Simulation summary

Compound, Space group, System, Method, Remark, Result
Rh, Fm-3m, "C-F pair (interstitial C and F off-centre on a vacant Rh site), 108-site supercell, 4.62 Å apart, sharing no host neighbours, C beside 6 Rh, F beside 3 Rh", r2SCAN meta-GGA, -, displacement of F off the lattice site 0.50 Å
cubic BAs, -, Ca_B center, r2SCAN meta-GGA, -, "unpaired electrons (charge +1) 0.0; unpaired electrons (charge 0) 1; unpaired electrons (charge -1) 0.0; local moment on the Ca atom (charge 0, in its PAW sphere) 0.02 μB"
the gas-phase ligand exchange Sn(CH3)Cl + Al(CH3)3 → Sn(CH3)2 + Al(CH3)2Cl, -, -, CCSD(T)//ωB97X-D3(BJ), not checked against measurements, reaction enthalpy at 298 K -14.4 kJ/mol
amorphous indium gallium zinc oxide with an atomic ratio of In:Ga:Zn = 2:1:3, -, "Zn atom (bonded to 4 O at 1.91 to 2.04 Å), defect-free, melt-quenched sample 5", r2SCAN meta-GGA, such values missed their lab check; a learned potential made the glass, quadrupole coupling C_Q of ⁶⁷Zn -19.6 MHz; field-gradient asymmetry η 0.41
adsorbate-free GaP(110), -, "neutral As atom on P's site, cell cross-section 1.25 nm² parallel to the surface", r²SCAN+rVV10, -, Bader charge of the As atom (in the top atomic layer) -0.62 e; Bader charge of the As atom (in the second atomic layer) -0.78 e; Bader charge of the As atom (in the third atomic layer) -0.80 e; Bader charge of the As atom (in the fourth atomic layer) -0.78 e; Bader charge of the As atom (in the sixth atomic layer) -0.79 e
surface reaction CH3OH_ads → CH3_ads + OH_ads on Mo(110) with an I precoverage of 6.2 × 10¹⁴ atoms/cm², -, 1.12 nm² of surface per periodic cell, r²SCAN+rVV10//rev-vdW-DF2, not checked against measurements, reaction energy (each species adsorbed separately) -1.33 eV
amorphous oxide of In and Ga in the atomic ratio 2:1, -, "O atom (bonded to 4 Ga; 3.72 Å from the defect) at interstitial H (charge +1; as a hydroxyl; nearest metals Ga at 2.4 Å, Ga at 2.4 Å, Ga at 2.4 Å, In at 2.8 Å and In at 2.9 Å)", r2SCAN meta-GGA, "not checked against measurements; a learned potential made the glass; without the cell's charged background, about 0.2 eV higher per unit of positive charge; with the core hole its sign may differ", initial-state O 1s binding-energy shift (relative to its element's mean in the defect-free film) 0.38 eV; initial-state O 1s binding-energy shift (relative to the same atom without the defect) 0.01 eV
wurtzite AlN with Mg on 16.7% of the cation sites and Ti on 16.7% of the cation sites, -, "(0001) film at -1% biaxial strain, one quasi-random Al32Mg8Ti8N48 cell, lowest unconstrained path found for polarization reversal in 48 formula units", DFT (PBEsol), not checked against measurements, switching barrier 70.2 meV per formula unit
wurtzite ZnO, -, "Te_O center, net magnetization 0 μB (q = +2), 1 μB (q = +1)", HISS + one-dimensional multiphonon theory with HSE06 coupling, "a lower electronic state was found; one vibration describes it poorly; the carrier changes its orbital on the way; other routes probably dominate; such values missed their lab check badly, and real capture can be far faster", direct multiphonon capture cross-section at 300 K (electron capture at charge +2) 1.2e-15 cm²
amorphous indium gallium zinc oxide with an atomic ratio of In:Ga:Zn = 1:4:1, -, "O atom (bonded to 1 In and 2 Ga at 1.79 to 2.19 Å), defect-free, melt-quenched sample 4", r2SCAN meta-GGA, "such values missed their lab check; a learned potential made the glass; the sign means little, as η is near 1", quadrupole coupling C_Q of ¹⁷O 3.75 MHz; field-gradient asymmetry η 0.91
TiTaN2, I41/amd, "Pt on Ta's site, an ordered alloy", optB86b-vdW on r²SCAN geometries, not checked against measurements, solution energy (against bulk Pt and bulk Ta) 4.79 eV
Si2CN4, Aea2, Sn_C center, HSE06 hybrid DFT, this charge state isn't settled, "distance from the Sn atom to its nearest neighbour, N (charge -2) 1.97 Å; displacement of the Sn atom from the lattice site (charge -2) 1.40 Å; distance from the Sn atom to its nearest neighbour, N (charge -4) 1.98 Å; displacement of the Sn atom from the lattice site (charge -4) 1.47 Å"
H2F3⁻-mediated Si–O bond scission in the SiO2 model cluster Si(OSiH3)(OH)F-OSiH3 in water, -, "microsolvated by 3 extra waters, 1 mol/L etchant, associative route", r²SCAN-D4/SMD//B3LYP-D4, "this method missed its lab check; in ωB97M-V/SMD it lies below a neighboring minimum, so is no barrier from that side", "Gibbs energy of the second transition state relative to the separated reactants (H transfer, 25 °C) 20.3 kJ/mol"
amorphous Ga-Zn oxide (Ga:Zn = 1:5), -, "Zn atom (bonded to 4 O; to 5 O without the defect; 2.03 Å from the defect) at an O vacancy holding one H (charge +1; as H on metal; the missing O was bonded to 4 Zn; nearest metals Zn at 1.9 Å, Zn at 2.0 Å, Zn at 2.0 Å, Zn at 2.4 Å and Zn at 3.1 Å)", LAK on r²SCAN geometries, such values missed their lab check; a learned potential made the glass, quadrupole coupling C_Q of ⁶⁷Zn -23.5 MHz
nitrided SiO2 film on the Si(001) substrate, -, Si atom (bonded to 1 O at 1.64 Å and 3 Si at 2.35 to 2.41 Å; bonded to the added O; 1.3 Å into the Si from the interface) at a Si dangling bond (backed by three Si) with added OH (charge 0; 0.1 Å into the Si from the interface) in a stack, PBEsol ΔSCF on HSE06 geometries, atoms' shifts narrowly missed their lab check; one small model of the interface; the frozen core made Si's shifts 12% too large in test molecules, core-level Si 2p binding-energy shift (relative to the same atom without the defect) 0.59 eV; initial-state part of the Si 2p shift (relative to the same atom without the defect) 0.47 eV; final-state (screening) part of the Si 2p shift (relative to the same atom without the defect) 0.12 eV
aqueous oxidation of the Si-B bond of SiH2(OH)-BH3⁻ (a cluster model of boron-doped silicon) by H2O2 with NH3, -, "3 extra waters included explicitly, relative to the preassociated etchant at 1 M, single-step oxidation path", LC-ωPBE-D3(BJ)/SMD//B3LYP-D4, this method missed its lab check; the change with temperature is unreliable, "log10 of the Eyring rate per bond in s⁻¹ (80 °C, 1 mol/L of preassociated etchant) -8.3"
"wz-AlN with Zr and compensating vacancies on 6.25% and 2.08% of the cation lattice sites, respectively", -, "(0001) film, biaxial strain ε = 0%, one Al44Zr3N48 quasirandom cell, lowest-lying unconstrained +P to −P path found, 48 f.u.", r2SCAN meta-GGA, not checked against measurements, switching barrier 78.4 meV per formula unit
β-Si3N4, P63/m, "Ir on Si's site, charge -2, spin 1/2, about C1 symmetry, nucleus: N with 2 Si at 1.64 Å and 1 Ir at 2.14 Å, 2.14 Å from the atom with the most spin", r²SCAN on HSE06 geometries, the ground state is unsure, quadrupole coupling eQVzz/h of ¹⁴N -1.49 MHz; net spin on the atom (in its Voronoi cell) 0.115 electrons
TiSi2, Cmcm, "vacancy-mediated migration of Os, Ti-site substitution plus Ti vacancy, a < c < b cell convention", optB86b-vdW on r²SCAN geometries, not checked against measurements, solute-vacancy binding energy (positive if they attract) 0.17 eV
amorphous oxide of Ga and Zn in the atomic ratio 2:1, -, "O atom (bonded to 3 Ga at 1.86 to 1.88 Å) (the 3rd highest in coupling of 3 such), defect-free, melt-quenched sample 8", HSE06 on r²SCAN geometries, such values missed their lab check; a learned potential made the glass, quadrupole coupling C_Q of ¹⁷O 5.45 MHz
CCCHCHCO* → CCHCHCC* + O* on Ir(100), -, -, rev-vdW-DF2, this method missed its lab check, activation barrier from the adsorbed reactant 0.80 eV
SiHMe3 adsorbed on bare bixbyite Y2O3(111), -, "coverage 0.52 per nm², intact", rev-vdW-DF2//r²SCAN+rVV10, "not checked against measurements; at best metastable, as a reacted form is lower in r2SCAN+rVV10", adsorption energy (negative if bound) -0.78 eV
clean AlN(10-10), -, "C atom (in C8H24N4Ta; bonded to 3 H and N; C-N 1.48 Å; one of 6 alike) of reacted Ta(NMe2)5 (split into C8H24N4Ta (on Al and N) and C2H6N (on Al)), surface coverage 0.59 nm⁻²", PBEsol ΔSCF on r²SCAN+rVV10 geometries, not checked against measurements; other products may be lower, core-level C 1s binding-energy shift (relative to C bonded to 3 H and N in gaseous Ta(NMe2)5) 0.47 eV
sinoite (Si2N2O), -, "O_N center, net magnetization 1 μB (q = 0), 0 μB (q = -1), metastable geometry for q = -1", DD-r²SCAN, one charge is never the lowest (negative U); such values missed their lab check, "relaxation energy (charge 0, from the geometry of charge -1) 1.52 eV; Huang Rhys factor (charge 0, from the geometry of charge -1) 27; effective phonon energy (charge 0, along the 0/-1 configuration coordinate) 51 meV; relaxation energy (charge -1, from the geometry of charge 0) 1.55 eV; Huang Rhys factor (charge -1, from the geometry of charge 0) 26; effective phonon energy (charge -1, along the 0/-1 configuration coordinate) 53 meV"
monoclinic HfO2, P21/c, "S_O-Al_Hf complex, charge state +3, at the O site coordinated by 3 Hf at 2.04–2.14 Å", r2SCAN meta-GGA, -, "Bader charge of Hf (one atom 3.7 Å from the defect's centre, the higher in value of 2 sorts there) 2.68 e; Bader charge of O (one atom 3.8 Å from the defect's centre) -1.36 e; Bader charge of O (one atom 5.6 Å from the defect's centre) -1.32 e"
Pd2Si, P-62m, "(10-10) cleavage, Fe2P prototype", r2SCAN meta-GGA, "this method missed its lab check; may depend on the slab's thickness; the slab may have begun to change phase, so it may depend on the thickness; leaves out plastic flow and lattice trapping", Griffith mode-I fracture toughness (lowest over the crack front's directions) 0.63 MPa m^0.5; Griffith mode-I fracture toughness (highest over the crack front's directions) 0.74 MPa m^0.5
HfB2, P6/mmm, "vacancy-mediated migration of Ag, occupying the Hf lattice site, associated with a missing Hf atom", RPBE on r²SCAN geometries, the same calculation in r2SCAN missed its lab check; may not be converged with the cell's size, activation energy of diffusion at a fixed vacancy concentration 4.91 eV
NiSi2, Fm-3m, Ti_i diffusion, RPBE on r²SCAN geometries, not checked against measurements; a lower path may be missing, migration barrier (in all three dimensions) 4.33 eV; solution energy at the highest saddle (against bulk Ti) 3.79 eV
gas-phase dissociation ZrF4(NCMe)⁻ (rearranged) → ZrF4⁻ + MeCN, -, NCMe: acetonitrile, ωB97M-V//ωB97X-D3(BJ), not checked against measurements; the ion may have a lower form, dissociation energy at 0 K 0.87 eV
gaseous Ir(Me-amd)2, -, "name: bis(N,N'-dimethylacetamidinato)iridium", binary-encounter-Bethe (BEB) theory on G0W0 levels//ωB97X-D3(BJ), not checked against measurements, total electron-impact ionization cross section at 8 eV 1.38 Å²; total electron-impact ionization cross section at 10 eV 3.73 Å²; total electron-impact ionization cross section at 12 eV 6.33 Å²; total electron-impact ionization cross section at 15 eV 10.9 Å²; total electron-impact ionization cross section at 20 eV 19.9 Å²; total electron-impact ionization cross section at 30 eV 32.2 Å²
CHCHCHCHCCH* + O* → CHCCHCHCCH* + OH* step on the (110) surface of W, -, -, harmonic transition-state theory on rev-vdW-DF2, this method missed its lab check on barriers, "log10 of the forward rate constant in s⁻¹ (200 °C, per site at unit coverages) -3.5; log10 of the forward rate constant in s⁻¹ (300 °C, per site at unit coverages) -0.5; log10 of the forward rate constant in s⁻¹ (400 °C, per site at unit coverages) 1.6; log10 of the backward rate constant in s⁻¹ (300 °C, per site at unit coverages) 1.0"
AlAs, F-43m, "Be substituting for Al at the As core of a 90° Shockley partial, Burgers vector 1/6⟨112⟩, line along ⟨110⟩, glide plane (111), core structure: glide set, with the double-period reconstruction, one defect per 16.1 Å of line", r2SCAN meta-GGA, "this method missed its lab check in Si; includes the potential of a charged line, which depends on the cell", "binding energy to the dislocation (positive if they attract, charge -1) 0.55 eV"